DFT results

According to DFT (PBEsol), a (110) surface slab of iron rhodium (with a thickness of about 8 Å) has an E_vac − EF of 4.94 eV.
According to DFT (PBEsol), the (100) surface plane of lutetium nickel borocarbide (#139) (t_film = 6.9 Å) has an E_vac − EF of 4.39 eV.
At the DFT (LDA) level, the (010) surface of InGaSb2 (Cm) (11.4 Å film) shows an E_vac − EF of 4.41 eV.
According to r2SCAN+SOC, the (110) surface of Ta2WRu (P4/mmm) (9.0 Å film) has an E_vac − EF of 4.74 eV.
According to DFT (LDA), the (10-10) surface plane of beta-tin nitride (#176) (t_film = 7.6 Å) has an E_vac − EF of 6.16 eV.
As measured, Ti (P63/mmc) has a work function of 4.45 eV (photoelectric). According to DFT (LDA), the (11-20) surface of Ti (P6/mmm) (9.1 Å film) has an E_vac − EF of 4.35 eV.
When WN (phase not stated) is measured, the work function is 5 eV. At the revPBE level, the (11-20) surface plane of δ-tungsten mononitride (t_film = 8.6 Å) shows an E_vac − EF of 4.16 eV.
According to PW91, a (010) surface slab of intermetallic TaNb (slab thickness ca. 14 Å, Miller indices {110} in the underlying cubic lattice, V substitution at the outermost Nb positions) has an E_vac − EF of 4.50 eV.
At the DFT (r2SCAN) level, the (111) surface plane of Cu3Au-type La₃In (t_film = 14.7 Å) shows an E_vac − EF of 3.05 eV.
In experiments on HfN (Fm-3m), the work function is 3.7 eV. At the DFT (PBEsol) level, the (001) surface plane of B1 hafnium nitride (t_film = 9.0 Å) (remark: doubtful) shows an E_vac − EF of 2.34 eV.
According to DFT (PBEsol), the (110) surface of RuFe2Ni (P4/mmm) (4.2 Å film) has an E_vac − EF of 4.85 eV.
According to RPBE+SOC, a two-dimensional structure of germanium diselenide (#164) (2-layer slab) has an E_vac − EF of 5.44 eV.
At the DFT (r2SCAN) level, a neutral Sb-on-Te antisite (site 3 of 9) in a sheet of Bi2Sb4Te9 (30-atom cell) shows an E_vac − EF of 5.19 eV.
At the WC level, the (100) surface plane of hafnium vanadium oxide HfVO₄ (#113) (t_film = 9.3 Å) (remark: doubtful) shows an E_vac − EF of 4.99 eV.
According to DFT (LDA), the (11-20) surface of HfTiN2 (P-6m2) (7.5 Å film) has an E_vac − EF of 4.06 eV.
According to DFT (PBEsol), the (110) surface plane of intermetallic MnFe₂Ni₃ (#47) (t_film = 4.0 Å) has an E_vac − EF of 4.77 eV.
At the DFT (LDA) level, the (101) surface plane of intermetallic Zr₂Rh (#140) (t_film = 10.5 Å) shows an E_vac − EF of 3.98 eV.
According to optB88-vdW, the (100) surface plane of FeB-type hafnium monosilicide (t_film = 13.8 Å) has an E_vac − EF of 3.05 eV.
According to DFT (PBEsol), a two-dimensional structure of HfTaSe₂Te₂ (#6) (layer number N = 1) (remark: doubtful) has an E_vac − EF of 4.49 eV.
At the WC level, the (110) surface of WMoSi4 (Cmme) (3.9 Å film) shows an E_vac − EF of 4.94 eV.
At the DFT (PBEsol) level, a (001) surface slab of intermetallic CuAl₅ (thickness ≈ 13 Å, indexed as {111} in the underlying cubic cell) shows an E_vac − EF of 4.19 eV.
At the DFT (PBEsol) level, the (010) surface plane of barium strontium copper oxide BaSrCuO₃ (#44) (t_film = 6.0 Å) shows an E_vac − EF of 3.26 eV.
At the DFT (PBEsol) level, the (010) surface plane of Ti₂HfCN₂ (#71) (t_film = 8.8 Å) shows an E_vac − EF of 3.03 eV.
According to optB88-vdW, the (100) surface plane of intermetallic AgCu₂Al₃ (#5) (t_film = 9.1 Å) has an E_vac − EF of 4.38 eV.
At the DFT (PBE) level, the (110) surface plane of intermetallic CoCu₃ (#225) (t_film = 8.1 Å) shows an E_vac − EF of 4.68 eV.
At the DFT (PBE) level, the (100) surface plane of niobium tungsten oxide NbWO₄ (#65) (t_film = 3.5 Å) shows an E_vac − EF of 5.96 eV.
At the DFT (PBEsol) level, a (010) surface slab of cobalt platinum silicide CoPtSi₂ (~12 Å thick, indexed on the ordered crystal's axes, outermost Pt replaced by Ni) shows an E_vac − EF of 4.62 eV.
According to r2SCAN+rVV10, the (010) surface plane of magnesium cadmium zinc oxide MgCdZn₂O₄ (#38) (t_film = 3.9 Å) has an E_vac − EF of 5.81 eV.
At the rSCAN level, the (100) surface plane of cerium iridium phosphide CeIr₂P₂ (#129) (t_film = 8.2 Å) shows an E_vac − EF of 4.13 eV.
According to DFT (PBE), the (11-20) surface plane of Nb₄C₂PS (#187) (t_film = 8.3 Å) has an E_vac − EF of 4.12 eV.
According to PBE+U, the (10-10) surface plane of 3R-InCuO₂ (t_film = 5.8 Å) has an E_vac − EF of 5.53 eV.
According to DFT (PBE), the (010) surface of Ta2Mo3 (Fmmm) (4.6 Å film) has an E_vac − EF of 4.56 eV.